First-principles data

Au3Nb (No. 59) was studied in optB88-vdW, where its electronic density of states near the Fermi level (within about 0.2 eV) equals 0.405 states/eV per atom.
Within DFT (r2SCAN), BiO5Tl2 (No. 15) is found to have a formation energy of -0.9 eV/atom.